GGA-PBEsol run on FeIrAs in P6̄2m, in the unit cell of FeCoAs finished: density of electronic states g(E) within roughly 0.2 eV on either side of the Fermi level = 0.346 states/eV per atom, spin polarization around the Fermi energy = -69.44 %, largest atomic spin magnetic moment = 1.976 Bohr magnetons, magnetocrystalline anisotropy energy (positive for an easy axis) = -0.386 meV/atom, magneto-crystalline anisotropy energy (MAE) per volume (positive values favour an easy axis) = -5.217 MJ/m³, orbital moment of the most magnetic element = 0.014 Bohr magnetons